DFT results

r2SCAN predicts that a dilute As solute in β1-Cu3Al (space group Fm-3m) has an Al-site substitutional solution enthalpy of As of 0.65 eV, an E_sol(As_Al) at the solubility limit of 1.29 eV, an As_Al defect relaxation volume ΔV_rel of 3.4 Å^3 and an Eb(As_Al–vacancy) of 0.16 eV.